formula & symmetry & system & theory & result \\
\hline
Ba2ZrTiO6 & P4mm & Sc substituting for Ti, 1 in 4 & DFT (r2SCAN) & a 5.809 angstrom; c 4.182 angstrom; avg. dopant–NN distance (5 neighbors) 2.090 angstrom; lattice volume change on a per-atom basis 1.145 % \\
Ga6PSb5 & Pm & - & DFT (r2SCAN) & a 7.376 angstrom; lattice parameter b 4.260 angstrom; c 10.42 angstrom \\
Mo$_{4}$GaS$_{8}$ (molybdenum gallium sulfide) & F$\bar{4}$3m & W on the Mo site, with 6.25% tungsten & DFT (PBEsol) & a 9.666 angstrom; avg. dopant–NN distance (9 neighbors) 2.567 angstrom; lattice volume change on a per-atom basis 0.024 % \\
wurtzite InSb & P63mc & Te substituting for In, 5.56% Te & DFT (r2SCAN) & a 4.651 angstrom; c 7.634 angstrom; avg. dopant–NN distance (4 neighbors) 3.054 angstrom; lattice volume change on a per-atom basis 1.521 % \\
Ti$_{4}$C$_{3}$S & P6$_{3}$/mmc & F on the C site (site 2 of 2), with 5.56% fluorine & DFT (r2SCAN) & a 3.144 angstrom; c 21.26 angstrom; avg. dopant–NN distance (6 neighbors) 2.369 angstrom; lattice volume change on a per-atom basis 0.744 % \\
Mg4MnSTe4 & I-4 & - & DFT (PBEsol) & a 9.829 angstrom; c 6.249 angstrom; theoretical density 3.822 g/cc; mean distance to the closest neighbouring atom 2.573 angstrom; minimum distance between any two atoms 2.469 angstrom \\
LiScIrSb (lithium scandium iridium antimonide) & F$\bar{4}$3m & Na on the Li site, with 6.25% sodium & hybrid DFT (HSE06) & a 6.403 angstrom; avg. dopant–NN distance (8 neighbors) 2.808 angstrom; lattice volume change on a per-atom basis 0.539 % \\
tetragonal SrWO$_{4}$ & - & Lu on the Sr site, with 10% lutetium & DFT (r2SCAN) & a 5.395 angstrom; c 11.81 angstrom; avg. dopant–NN distance (8 neighbors) 2.382 angstrom; lattice volume change on a per-atom basis -2.377 % \\
Hf4InTe8 & R-3m & - & DFT (r2SCAN) & a 8.019 angstrom; c 24.34 angstrom \\
Ti$_{4}$NbNi$_{3}$Ge$_{4}$ (titanium niobium nickel germanide) & Pm & Au on the Ni site (3-fold site), 1 of 6 replaced & DFT (r2SCAN) & a 6.491 angstrom; lattice parameter b 3.681 angstrom; c 7.505 angstrom; avg. dopant–NN distance (3 neighbors) 2.558 angstrom; lattice volume change on a per-atom basis 2.241 % \\
Sc$_{2}$SnO$_{2}$ (scandium tin oxide) & I4/mmm & - & DFT (r2SCAN) & a 3.587 angstrom; c 13.32 angstrom; theoretical density 4.662 g/cc; mean distance to the closest neighbouring atom 2.337 angstrom; average distance between Sn and its 20 nearest neighbours 3.603 angstrom \\
ordered W$_{0.75}$Mo$_{0.25}$SeTe & Pm & Br on the Te site (site 3 of 4), with 25% bromine & r²SCAN+D3(BJ) & a 6.052 angstrom; lattice parameter b 3.389 angstrom; c 13.73 angstrom; avg. dopant–NN distance (3 neighbors) 2.609 angstrom; lattice volume change on a per-atom basis -2.414 % \\